DFT results

Compound	Symmetry	System	Functional	Remark	Integrated p spin density inside the atomic PAW sphere [electrons]
θ-Al2O3	C2/m	Hf on Al's site next to a vacancy of Al, charge -1, spin 1/2, on the Al site with 4 O at a mean 1.77 Å and the Al site with 6 O at a mean 1.93 Å, about Cs symmetry, nucleus: O with 2 Al at 1.89 to 1.90 Å, with the most spin	HSE06	-	0.712
HfZrO<sub>4</sub>	Pc	silicon-lanthanum pair (Si<sub>Hf</sub>–La<sub>Hf</sub>), polar orthorhombic phase, Hf and Zr in alternate (001) planes, charge 0, spin 1/2, about C1 symmetry, nucleus: O with 1 Si at 1.69 Å, 1 Zr at 2.26 Å and 1 La at 2.61 Å, 2.09 Å from the atom with the most spin	HSE06	a lower, rearranged state exists	0.263
monoclinic HfO<sub>2</sub>	-	hydrogen-scandium pair (H<sub>i</sub>–Sc<sub>Hf</sub>), charge -1, spin 1/2, about C1 symmetry, nucleus: O with 1 H at 0.99 Å, 1 Sc at 2.12 Å and 2 Hf at 2.19 to 2.21 Å, 2.19 Å from the atom with the most spin	HSE06	this charge is never the stable one	0.039
ZrSiO<sub>4</sub>	I4<sub>1</sub>/amd	yttrium-fluorine pair (Y<sub>Zr</sub>–F<sub>O</sub>), charge +1, spin 1/2, about C1 symmetry, nucleus: O with 1 Si at 1.60 Å, 1 Zr at 2.21 Å and 1 Y at 2.33 Å, 2.53 Å from the atom with the most spin	HSE06	-	0.049
h-BN	P6<sub>3</sub>/mmc	vacancy-carbon pair (V<sub>B</sub>–C<sub>N</sub>), at the measured lattice, charge -1, spin 1/2, about C1 symmetry, nucleus: N with 2 B at 1.47 to 1.59 Å and 1 C at 1.59 Å, 1.59 Å from the atom with the most spin	HSE06	a lower, rearranged state exists	0.025
wurtzite GaN	P63mc	Li on Ga's site next to interstitial Be, charge +1, spin 1/2, about Cs symmetry, nucleus: N with 4 Ga at 1.94 to 1.95 Å, 2.97 Å from the atom with the most spin, mean of 2 alike	HSE06	-	0.036
β-Ga<sub>2</sub>O<sub>3</sub>	C2/m	silicon-lithium pair (Si<sub>Ga</sub>–Li<sub>Ga</sub>), charge +1, spin 1, on the Ga site with 4 O at a mean 1.84 Å and the Ga site with 4 O at a mean 1.84 Å, about C1 symmetry, nucleus: O with 2 Ga at 1.90 to 2.01 Å and 1 Li at 1.95 Å, 2.95 Å from the atom with the most spin	HSE06	-	0.674
c-In<sub>2</sub>O<sub>3</sub>	-	zirconium-magnesium pair (Zr<sub>In</sub>–Mg<sub>In</sub>), charge +1, spin 1/2, on the In site with 6 O at a mean 2.18 Å and the In site with 6 O at a mean 2.19 Å, about C1 symmetry, nucleus: O with 1 Mg at 2.19 Å and 2 In at 2.19 to 2.29 Å, with the most spin	HSE06	-	0.634
wurtzite AlN	P63mc	Ge on Al's site next to a vacancy of N, charge +1, spin 1/2, about Cs symmetry, nucleus: N with 4 Al at 1.86 to 1.90 Å, 4.77 Å from the atom with the most spin, mean of 2 alike	HSE06	-	0.026
hexagonal La2O3	P-3m1	Al on La's site next to Al on La's site, charge +1, spin 1/2, about C1 symmetry, nucleus: O with 4 La at 2.37 to 2.48 Å, 2.96 Å from the atom with the most spin	HSE06	-	0.021
HfSiO4	I41/amd	Ti on Hf's site next to a vacancy of O, charge -2, spin 1, about Cs symmetry, nucleus: O with 1 Si at 1.58 Å and 1 Hf at 1.99 Å, 2.89 Å from the atom with the most spin	HSE06	-	0.005
monoclinic ZrO<sub>2</sub>	-	substitutional mercury impurity at the zirconium site (Hg<sub>Zr</sub>), charge -1, spin 1/2, about C1 symmetry, nucleus: O with 3 Zr at 2.15 to 2.24 Å and 1 Hg at 2.32 Å, 2.66 Å from the atom with the most spin	HSE06	this charge is never the stable one	0.089
α-quartz SiO2	P3221	Al on Si's site next to Hf on Si's site, charge 0, spin 1/2, about C1 symmetry, nucleus: O with 1 Al at 1.79 Å and 1 Hf at 2.01 Å, with the most spin	HSE06	HSE06, which gave the structure, may spread the hole too far	0.542